1. amorphous In-Ga-Zn oxide (In:Ga:Zn = 1:2:1), Zn atom (bonded to 4 O; 3.28 Å from the defect) at an O vacancy holding one H (charge -1; as H on metal; the missing O was bonded to 2 In and 1 Ga; nearest metals Ga at 1.6 Å, In at 1.9 Å, In at 2.3 Å, In at 3.2 Å and Zn at 3.3 Å): r2SCAN meta-GGA (remark: such values missed their lab check; a learned potential made the glass; metals trap two of the electrons, and in HSE06 such forms are almost never as stable as charge +1) zinc-67 quadrupolar coupling C_Q -22.5 MHz, EFG asymmetry parameter η 0.21
2. (2×2)-O/Ru(0001) (0.25 ML, hcp hollow), N atom (bonded to H, C and N) of intact adsorbed benzotriazole, adsorbate coverage of 0.99 per nm²: r2SCAN on r2SCAN+rVV10 geometries Bader atomic charge q(N) in the electronic ground state -0.87 e, Bader charge of N with the core hole (hole charge included) -0.97 e, ΔN_Bader of the adsorbate (core-hole state minus ground state, overestimates charge transfer) 0.85
3. R3c LiNbO3 with a 180° domain wall on (10-10), X wall, -2% biaxial strain perpendicular to the polar axis: HSE06 on r2SCAN+rVV10 geometries (remark: not checked against measurements) calculated energy gap (of a single domain, on the supercell's k-mesh) 5.04 eV, calculated energy gap (with the walls, on the supercell's k-mesh) 4.25 eV, VBM energy measured from the VBM of a single domain 0.18 eV, CBM relative to the single-domain CBM -0.61 eV
4. amorphous InGaZnO4 with 6.9 OH per nm², O atom (in HOZn; bonded to H and Zn, and to Zn of the surface) of the adsorbed product of the step O-ZnEt* + H2O → O-Zn(OH)* + C2H6 (earlier: ZnEt2 binds at O-H and loses Et as C2H6), coverage 0.86 per nm²: r2SCAN ΔSCF on r2SCAN+rVV10 geometries (remark: its lab check passed, but had no case like this; one small patch, and a learned potential made the glass; the surface is metastable, as it has a lower form; the product may have lower forms) O 1s XPS binding energy referred to the vacuum level of the surface before adsorption and calibrated to a single measured peak 536.72 eV, ΔBE(O 1s) vs. the substrate peak 2.17 eV, ΔBE_initial(O 1s) vs. substrate peak 0.67 eV, screening component of the substrate-referenced oxygen 1s binding-energy shift 1.50 eV
5. ScRuSi [Pnma]: DFT (PBEsol) (remark: not checked against measurements) ballistic-limit conductance per cross-sectional area, current crossing the (111) plane 0.608 ×10¹⁵ S/m², ballistic conductance per area, mean over all planes 0.556 ×10¹⁵ S/m²
6. decomposition of surface-bound O3 to surface-bound O2 and O on Rh(111) already carrying 9.9 O adatoms per nm², surface cell area 1.01 nm²: harmonic transition-state theory on optB88-vdW//rev-vdW-DF2 (remark: the same calculation in rev-vdW-DF2 missed its lab check on clean surfaces' barriers; the layer rearranges into a higher form than its reference, and a lower one may exist; the saddle has no imaginary mode on a rigid slab; the search may have missed a lower arrangement of the layer) log10 of the reverse rate constant in s⁻¹ at 300 °C, per site at unit coverages 0.8
7. an isolated pair of neutral He and Cr atoms, lowest electronic state found, relative to the separate atoms: scalar-relativistic LDA (remark: not checked against measurements) pair potential V(r) at r = 0.6 Å 73.34 eV, pair potential V(r) at r = 0.7 Å 45.76 eV, pair potential V(r) at r = 0.8 Å 29.24 eV, pair potential V(r) at r = 0.9 Å 18.42 eV, pair potential V(r) at r = 1 Å 11.54 eV, pair potential V(r) at r = 1.1 Å 7.239 eV
8. amorphous Al2O3 surface with an OH density of 7.2 nm⁻², reaction O-H* + Mo(MeCp)(CO)2(NO) → O-Mo(CO)2(NO)* + MeCpH (Mo(MeCp)(CO)2(NO) = dicarbonyl(methylcyclopentadienyl)(nitrosyl)molybdenum) at a full inhibitor layer of aniline (bound by aniline + OH* → C6H6N* + H2O; 4.5 per nm²), supercell area 1.11 nm², p_gas = 10 Pa: transition-state theory on r2SCAN+rVV10 (remark: not checked against measurements; from a constrained structure, not a true saddle; one patch of a glass that a learned potential made; the final products' energy is unknown; the slab has a lower form; with estimated vibrations) log10 of the net rate per site in s⁻¹ at 150 °C, for this reaction in the absence of competing ones -85.2, log10 of the net rate per site in s⁻¹ at 250 °C, for this reaction in the absence of competing ones -69.3, log10 of the net rate per site in s⁻¹ at 350 °C, for this reaction in the absence of competing ones -58.5